DFT results

When a hexagonal TaSi₂(0001) contact on rhombohedral RbYS₂(0001) is calculated with r2SCAN+rVV10 with HSE06 band edges (remark: this method failed a lab check: a barrier's change between two metals on one substrate), the E_c − E_F at the interface is 2.91 eV and the E_F − E_v at the interface is 0.31 eV. When Fd-3m YRh2(100) on C2/c Bi2Ti4O11(100) is calculated with r2SCAN+rVV10 with HSE06 band edges (remark: this method failed a lab check: a barrier's change between two metals on one substrate), the E_c − E_F at the interface is 0.39 eV and the E_F − E_v at the interface is 3.16 eV. We ran r2SCAN+rVV10 with HSE06 band edges on a tetragonal CrO₂(100) contact on triclinic HfZrO₄(110) [baddeleyite (110)] (remark: this method failed a lab check: a barrier's change between two metals on one substrate) and found that its E_c − E_F at the interface is 3.92 eV and its E_F − E_v at the interface is 1.45 eV. When the Co(10-10)/1L HfSe₂ contact is calculated with r2SCAN+rVV10 with HSE06 band edges (remark: this method failed a lab check: a barrier's change between two contacts, against spectra), the E_c − E_F at the interface is 0.211 eV and the E_F − E_v at the interface is 0.925 eV. When the Ir(001)–Si₃N₄(10−10) (α-silicon nitride structure) interface is calculated with r2SCAN+rVV10 with HSE06 band edges, the E_c − E_F at the interface is 4.19 eV. When Cu/α-Ga₂O₃(0001) is calculated with r2SCAN with HSE06 band edges (remark: this method failed its lab check), the E_c − E_F at the interface is 1.65 eV and the E_F − E_v at the interface is 2.98 eV. When Cu on Ga2O3 (β) is measured, the Schottky barrier for electrons is 1.13 eV (n-type, doping 5-8E18 per cm3, e-beam evaporated contact, ideality factor 1.53, I-V). When I4/mmm TiAl3(101) on Fm-3m Rb2SnCl6(111) is calculated with r2SCAN+rVV10 with HSE06 band edges (remark: this method failed a lab check: a barrier's change between two metals on one substrate), the E_c − E_F at the interface is -0.29 eV and the E_F − E_v at the interface is 4.06 eV. We ran r2SCAN+rVV10 with HSE06 band edges on a cubic ZrB₁₂(100) contact on cubic SrO(100) (remark: this method failed a lab check: a barrier's change between two metals on one substrate) and found that its E_c − E_F at the interface is 0.79 eV and its E_F − E_v at the interface is 3.98 eV. We ran r2SCAN+rVV10 with HSE06 band edges on P6/mmm CoSn(10-10) on P43212 SiO2(100) (remark: this method failed a lab check: a barrier's change between two metals on one substrate) and found that its E_c − E_F at the interface is 4.27 eV and its E_F − E_v at the interface is 3.32 eV. When VPt on 3C-SiC(001) is calculated with r2SCAN with HSE06 band edges (remark: this method failed its lab check), the E_c − E_F at the interface is 0.75 eV and the E_F − E_v at the interface is 1.47 eV. We ran r2SCAN with hybrid band edges on amorphous Ti0.7Sc0.3O1.59N0.18 on monolayer MoS2 (remark: a learned potential made the glass; this method failed its lab check) and found that its electron tunneling barrier is 0.881 eV and its hole tunneling barrier is 1.134 eV. When a cubic Mo₃Ge(110) contact on chalcopyrite AgAlTe₂(110) is calculated with r2SCAN+rVV10 with HSE06 band edges (remark: this method failed a lab check: a barrier's change between two metals on one substrate), the E_c − E_F at the interface is 0.89 eV and the E_F − E_v at the interface is 1.07 eV. We ran r2SCAN+rVV10 with HSE06 band edges on a B2 YAg(110) contact on InSe(0001) (P-6m2) (remark: this method failed a lab check: a barrier's change between two metals on one substrate) and found that its E_c − E_F at the interface is 0.84 eV and its E_F − E_v at the interface is 0.27 eV. We ran r2SCAN with HSE06 band edges on ZrPd₃/4H-SiC(0001) (remark: this method failed its lab check) and found that its E_c − E_F at the interface is 1.44 eV and its E_F − E_v at the interface is 1.70 eV. We ran r2SCAN with HSE06 band edges on Yb/O-terminated diamond(111) (remark: this method failed its lab check) and found that its E_c − E_F at the interface is 4.16 eV and its E_F − E_v at the interface is 1.14 eV. We ran r2SCAN+rVV10 with HSE06 band edges on a hexagonal WN(10-10) contact on cubic BaS(100) (remark: this method failed a lab check: a barrier's change between two metals on one substrate) and found that its E_c − E_F at the interface is 1.30 eV and its E_F − E_v at the interface is 1.76 eV. When a tetragonal FePd(100) contact on α-Li₃N(10-10) is calculated with r2SCAN+rVV10 with HSE06 band edges (remark: this method failed a lab check: a barrier's change between two metals on one substrate), the E_c − E_F at the interface is -0.27 eV and the E_F − E_v at the interface is 2.28 eV. We ran r2SCAN with HSE06 band edges on Rh/AlGaN₂(000-1) (remark: this method failed its lab check) and found that its E_c − E_F at the interface is 2.45 eV and its E_F − E_v at the interface is 1.74 eV. We ran r2SCAN with HSE06 band edges on VGe2 on c-BN(001) (remark: this method failed its lab check) and found that its E_c − E_F at the interface is 3.10 eV and its E_F − E_v at the interface is 2.68 eV. We ran r2SCAN with HSE06 band edges on PtGe/AlGaN₂(0001) (remark: this method failed its lab check) and found that its E_c − E_F at the interface is 2.24 eV and its E_F − E_v at the interface is 1.94 eV. We ran r2SCAN+rVV10 with HSE06 band edges on the Pt(001)–Bi₂O₃(010) (bismite structure) interface and found that its E_c − E_F at the interface is 1.50 eV. When a cubic TiW(100) [bcc (100)] contact on tetragonal HgCdTe₂(001) [zincblende (100)] is calculated with r2SCAN+rVV10 with HSE06 band edges (remark: this method failed a lab check: a barrier's change between two metals on one substrate), the E_c − E_F at the interface is -0.62 eV and the E_F − E_v at the interface is 1.05 eV. We ran r2SCAN+rVV10 with HSE06 band edges on Nb(110) on Pb-ended PbTiO3(100) (tetragonal perovskite structure) and found that its E_c − E_F at the interface is 0.65 eV. We ran r2SCAN+rVV10 with HSE06 band edges on the Ag(100)/1L SnSe₂ contact (remark: this method failed a lab check: a barrier's change between two contacts, against spectra) and found that its E_c − E_F at the interface is 0.017 eV and its E_F − E_v at the interface is 1.418 eV. When the PtTe₂/1L TiS₃ contact is calculated with r2SCAN+rVV10 with HSE06 band edges (remark: this method failed a lab check: a barrier's change between two contacts, against spectra), the E_c − E_F at the interface is 0.295 eV and the E_F − E_v at the interface is 0.82 eV. When TiH₂/Ge(110) is calculated with r2SCAN with HSE06 band edges (remark: this method failed its lab check), the E_c − E_F at the interface is 0.47 eV and the E_F − E_v at the interface is 0.18 eV. When a β′-NbRu(101) contact on cubic BaZrO₃(100) is calculated with r2SCAN+rVV10 with HSE06 band edges (remark: this method failed a lab check: a barrier's change between two metals on one substrate), the E_c − E_F at the interface is 0.90 eV and the E_F − E_v at the interface is 3.78 eV. We ran r2SCAN+rVV10 with HSE06 band edges on a monoclinic MoO₂(10-1) contact on monoclinic Nb₂O₅(100) (remark: this method failed a lab check: a barrier's change between two metals on one substrate) and found that its E_c − E_F at the interface is 1.07 eV and its E_F − E_v at the interface is 3.04 eV. When Pnma NiSi(001) on P42/nmc ZrO2(001) is calculated with r2SCAN+rVV10 with HSE06 band edges (remark: this method failed a lab check: a barrier's change between two metals on one substrate), the E_c − E_F at the interface is 1.58 eV and the E_F − E_v at the interface is 4.11 eV. When Im-3m W(110) on Fm-3m LaN(100) is calculated with r2SCAN+rVV10 with HSE06 band edges (remark: this method failed a lab check: a barrier's change between two metals on one substrate), the E_c − E_F at the interface is -0.61 eV and the E_F − E_v at the interface is 1.25 eV. We ran r2SCAN with HSE06 band edges on YB₂/AlN(000-1) (remark: this method failed its lab check) and found that its E_c − E_F at the interface is 1.24 eV and its E_F − E_v at the interface is 4.37 eV. We ran r2SCAN with HSE06 band edges on CoSi on CdTe(110) (remark: this method failed a lab check: a barrier's change between two contacts on one III–V crystal; this method failed a lab check: a barrier's change between two nitrides or other such compounds on Si or Ge) and found that its E_c − E_F at the interface is 0.03 eV and its E_F − E_v at the interface is 1.21 eV.